Simulation summary

crystal & space group & functional & remark & result \\
\hline
tetragonal CuCo$_{2}$Sn & #123 & r2SCAN meta-GGA & doubtful: it relaxed to a cell whose proportions differ from the given one's by over 8% & elastic constant C13 90.73 GPa; elastic constant C33 200.3 GPa; elastic constant C44 79.58 GPa; highest zone-centre vibration of the computed cell 241.5 cm⁻¹; largest spin moment on one atom 1.679 μB; Poisson's ratio (Hill average) 0.309 \\
tetragonal Nb$_{2}$Fe & #139 & DFT-LDA & - & elastic constant C13 176.5 GPa; elastic constant C33 265.0 GPa; elastic constant C44 47.90 GPa; highest zone-centre vibration of the computed cell 241.3 cm⁻¹; largest spin moment on one atom 0.758 μB; magnetocrystalline anisotropy (positive for an easy axis) -0.009 meV/atom \\
rhombohedral Zr$_{2}$Fe$_{3}$W & #166 & DFT (PBEsol) & - & elastic constant C13 150.2 GPa; elastic constant C33 310.4 GPa; elastic constant C44 62.91 GPa; highest zone-centre vibration of the computed cell 316.6 cm⁻¹; largest spin moment on one atom 0.691 μB; Poisson's ratio (Hill average) 0.333 \\